Computed values

InAg2BaSe4 in #121
functional: DFT-r2SCAN
a: 7.274 Å
c lattice constant: 8.290 Å

GeSi5 in #6, As-for-Ge substitution (As_Ge), 1 out of 8
functional: r²SCAN+rVV10+SOC
remark: doubtful: it includes the strain energy of another functional's geometry
ΔE_sub: 0.47 eV

SnNi4Sr2Sb3 in #115, neutral vacant Ni site (Va_Ni) (site 2 of 3), simulation box of 30 atoms
functional: DFT-r2SCAN
density of states within about 0.4 eV of the Fermi energy: 0.560 states/eV per atom

Ruddlesden-Popper Sr3Fe2O6 in I4/mmm, (101) surface, 11.2 Å film
functional: DFT-r2SCAN
remark: not the ground state
E_surf: 0.87 J/m2

alpha-Zr2N2S(11-20) surface, d_slab = 5.4 Å
functional: TPSS
remark: doubtful: it includes the strain energy of another functional's geometry
E_surf: 1.66 J/m2

PtCu in Pmc21, (110) surface, 4.5 Å film
functional: DFT-PBEsol
remark: doubtful
density of states within about 0.2 eV of the Fermi energy: 0.827 states/eV per atom

GaAuSe2 in #84, I-for-Se substitution (I_Se), 1 out of 16
functional: r²SCAN+D4
ΔE_sub: 1.42 eV

Ga2Zn2Ag7(010) surface in #44, d_slab = 5.9 Å
functional: DFT-PBEsol
E_vac − E_F: 4.33 eV